Calculations on CaAgGa3 in I4mm with DFT (r2SCAN) yield a B0 of 65 GPa.